Simulation summary

Compound; Functional; Remark; Result
SnSe glass (atomic ratio Sn:Se = 8:92); r²SCAN+rVV10; a learned potential made the glass; "harmonic heat capacity (100 K) 0.222 J/(g K); harmonic heat capacity (150 K) 0.259 J/(g K); harmonic heat capacity (200 K) 0.276 J/(g K); harmonic heat capacity (250 K) 0.285 J/(g K); harmonic heat capacity (300 K) 0.290 J/(g K); harmonic heat capacity (400 K) 0.296 J/(g K)"
amorphous Al56Hf44 oxynitride with 13% N; r²SCAN+rVV10; a learned potential made the glass; "harmonic heat capacity (500 K) 0.471 J/(g K); harmonic heat capacity (600 K) 0.492 J/(g K)"
Si25.7Ca11.5O62.8 glass; r²SCAN+rVV10; a learned potential made the glass; "harmonic heat capacity (500 K) 0.928 J/(g K); harmonic heat capacity (600 K) 0.980 J/(g K)"
amorphous Si65La35 oxynitride with 55% N; r²SCAN+rVV10; a learned potential made the glass; "harmonic heat capacity (500 K) 0.567 J/(g K); harmonic heat capacity (600 K) 0.598 J/(g K)"
Hf24.9Al10.2O65 glass; r²SCAN+rVV10; a learned potential made the glass; "harmonic heat capacity (100 K) 0.123 J/(g K); harmonic heat capacity (150 K) 0.188 J/(g K); harmonic heat capacity (200 K) 0.242 J/(g K); harmonic heat capacity (250 K) 0.284 J/(g K); harmonic heat capacity (300 K) 0.315 J/(g K); harmonic heat capacity (400 K) 0.356 J/(g K)"
Ti22.6Ga4.5La4.2Hf3.5O65.2 glass; r²SCAN+rVV10; a learned potential made the glass; "harmonic heat capacity (500 K) 0.605 J/(g K); harmonic heat capacity (600 K) 0.627 J/(g K)"
Hf18.3Si11.3Sr5.6O64.8 glass; r²SCAN+rVV10; a learned potential made the glass; "harmonic heat capacity (500 K) 0.419 J/(g K); harmonic heat capacity (600 K) 0.437 J/(g K)"
amorphous Si65H35 at 2.146 g/cm³; r²SCAN+rVV10; a learned potential made the glass; "harmonic heat capacity (500 K) 1.05 J/(g K); harmonic heat capacity (600 K) 1.10 J/(g K)"
Ti11.4Bi10.7Ta8.3La4.1O65.6 glass; r²SCAN+rVV10; a learned potential made the glass; "harmonic heat capacity (500 K) 0.381 J/(g K); harmonic heat capacity (600 K) 0.393 J/(g K)"
non-crystalline CoZrB (atomic ratio Co:Zr:B = 73:15:12); r²SCAN; a learned potential made the glass; "harmonic heat capacity (500 K) 0.412 J/(g K); harmonic heat capacity (600 K) 0.417 J/(g K)"
amorphous La58Sr42 oxide; r²SCAN+rVV10; a learned potential made the glass; "harmonic heat capacity (500 K) 0.393 J/(g K); harmonic heat capacity (600 K) 0.399 J/(g K)"
BCN:H glass (20 at.% B, 12 at.% C, 18 at.% N and 50 at.% H, 2.376 g/cm3); r²SCAN+rVV10; "a learned potential made the glass; the glass is under strong stress"; "harmonic heat capacity (100 K) 0.153 J/(g K); harmonic heat capacity (150 K) 0.335 J/(g K); harmonic heat capacity (200 K) 0.546 J/(g K); harmonic heat capacity (250 K) 0.770 J/(g K); harmonic heat capacity (300 K) 0.999 J/(g K); harmonic heat capacity (400 K) 1.43 J/(g K)"
GeTeS glass (atomic ratio Ge:Te:S = 29:7:64); r²SCAN+rVV10; a learned potential made the glass; "harmonic heat capacity (100 K) 0.257 J/(g K); harmonic heat capacity (150 K) 0.336 J/(g K); harmonic heat capacity (200 K) 0.386 J/(g K); harmonic heat capacity (250 K) 0.418 J/(g K); harmonic heat capacity (300 K) 0.438 J/(g K); harmonic heat capacity (400 K) 0.460 J/(g K)"
amorphous Si73Ge27 oxide; r²SCAN+rVV10; "a learned potential made the glass; the cells have voids"; "harmonic heat capacity (500 K) 0.828 J/(g K); harmonic heat capacity (600 K) 0.879 J/(g K)"
SiN0.562 glass (2.818 g/cm3); r²SCAN+rVV10; a learned potential made the glass; "harmonic heat capacity (500 K) 0.899 J/(g K); harmonic heat capacity (600 K) 0.947 J/(g K)"
GeSiSe glass (atomic ratio Ge:Si:Se = 28:36:36); r²SCAN+rVV10; a learned potential made the glass; "harmonic heat capacity (500 K) 0.405 J/(g K); harmonic heat capacity (600 K) 0.411 J/(g K)"
non-crystalline ZrCuTaP (atomic ratio Zr:Cu:Ta:P = 32:31:19:18); r²SCAN; a learned potential made the glass; "harmonic heat capacity (100 K) 0.175 J/(g K); harmonic heat capacity (150 K) 0.220 J/(g K); harmonic heat capacity (200 K) 0.242 J/(g K); harmonic heat capacity (250 K) 0.254 J/(g K); harmonic heat capacity (300 K) 0.262 J/(g K); harmonic heat capacity (400 K) 0.270 J/(g K)"
Nb15.7Ti15.1O69.3 glass; r²SCAN+rVV10; a learned potential made the glass; "harmonic heat capacity (100 K) 0.215 J/(g K); harmonic heat capacity (150 K) 0.337 J/(g K); harmonic heat capacity (200 K) 0.432 J/(g K); harmonic heat capacity (250 K) 0.504 J/(g K); harmonic heat capacity (300 K) 0.557 J/(g K); harmonic heat capacity (400 K) 0.627 J/(g K)"
Ta12.5Si12.2Hf6.6O68.8 glass; r²SCAN+rVV10; a learned potential made the glass; "harmonic heat capacity (500 K) 0.431 J/(g K); harmonic heat capacity (600 K) 0.452 J/(g K)"
non-crystalline FeWP (atomic ratio Fe:W:P = 75:7:18); r²SCAN; a learned potential made the glass; "harmonic heat capacity (500 K) 0.399 J/(g K); harmonic heat capacity (600 K) 0.403 J/(g K)"
GeSbS glass (atomic ratio Ge:Sb:S = 37:24:39); r²SCAN+rVV10; a learned potential made the glass; "harmonic heat capacity (100 K) 0.226 J/(g K); harmonic heat capacity (150 K) 0.281 J/(g K); harmonic heat capacity (200 K) 0.310 J/(g K); harmonic heat capacity (250 K) 0.327 J/(g K); harmonic heat capacity (300 K) 0.337 J/(g K); harmonic heat capacity (400 K) 0.348 J/(g K)"
AgAsS glass (atomic ratio Ag:As:S = 11:31:58); r²SCAN+rVV10; a learned potential made the glass; "harmonic heat capacity (100 K) 0.272 J/(g K); harmonic heat capacity (150 K) 0.344 J/(g K); harmonic heat capacity (200 K) 0.385 J/(g K); harmonic heat capacity (250 K) 0.409 J/(g K); harmonic heat capacity (300 K) 0.424 J/(g K); harmonic heat capacity (400 K) 0.441 J/(g K)"
non-crystalline FeHfB (atomic ratio Fe:Hf:B = 85.4:1.4:13.2); r²SCAN; a learned potential made the glass; "harmonic heat capacity (100 K) 0.232 J/(g K); harmonic heat capacity (150 K) 0.326 J/(g K); harmonic heat capacity (200 K) 0.379 J/(g K); harmonic heat capacity (250 K) 0.411 J/(g K); harmonic heat capacity (300 K) 0.431 J/(g K); harmonic heat capacity (400 K) 0.455 J/(g K)"
In26.3Sn7.1Zn3.5Al2.4O60.7 glass; r²SCAN+rVV10; a learned potential made the glass; "harmonic heat capacity (500 K) 0.440 J/(g K); harmonic heat capacity (600 K) 0.453 J/(g K)"
La23.1Al8.1Hf7.3O61.5 glass; r²SCAN+rVV10; a learned potential made the glass; "harmonic heat capacity (100 K) 0.163 J/(g K); harmonic heat capacity (150 K) 0.233 J/(g K); harmonic heat capacity (200 K) 0.284 J/(g K); harmonic heat capacity (250 K) 0.320 J/(g K); harmonic heat capacity (300 K) 0.346 J/(g K); harmonic heat capacity (400 K) 0.379 J/(g K)"
amorphous Ge5Te88Se7; r²SCAN+rVV10; a learned potential made the glass; "harmonic heat capacity (500 K) 0.203 J/(g K); harmonic heat capacity (600 K) 0.204 J/(g K)"
Zn31.5In14.8O53.7 glass; r²SCAN+rVV10; a learned potential made the glass; "harmonic heat capacity (500 K) 0.496 J/(g K); harmonic heat capacity (600 K) 0.509 J/(g K)"
AsSeS glass (atomic ratio As:Se:S = 26:43:31); r²SCAN+rVV10; a learned potential made the glass; "harmonic heat capacity (100 K) 0.252 J/(g K); harmonic heat capacity (150 K) 0.307 J/(g K); harmonic heat capacity (200 K) 0.338 J/(g K); harmonic heat capacity (250 K) 0.355 J/(g K); harmonic heat capacity (300 K) 0.366 J/(g K); harmonic heat capacity (400 K) 0.377 J/(g K)"
Ta18.3Sc14.4O67.3 glass; r²SCAN+rVV10; a learned potential made the glass; "harmonic heat capacity (100 K) 0.148 J/(g K); harmonic heat capacity (150 K) 0.226 J/(g K); harmonic heat capacity (200 K) 0.287 J/(g K); harmonic heat capacity (250 K) 0.333 J/(g K); harmonic heat capacity (300 K) 0.367 J/(g K); harmonic heat capacity (400 K) 0.411 J/(g K)"
Ti25.7Hf7.7O66.7 glass; r²SCAN+rVV10; a learned potential made the glass; "harmonic heat capacity (500 K) 0.598 J/(g K); harmonic heat capacity (600 K) 0.621 J/(g K)"
Si23.4P5.8Ca4.8O66 glass; r²SCAN+rVV10; a learned potential made the glass; "harmonic heat capacity (500 K) 0.946 J/(g K); harmonic heat capacity (600 K) 1.01 J/(g K)"
In19.8Sn14.7Si2.2O63.4 glass; r²SCAN+rVV10; a learned potential made the glass; "harmonic heat capacity (500 K) 0.438 J/(g K); harmonic heat capacity (600 K) 0.453 J/(g K)"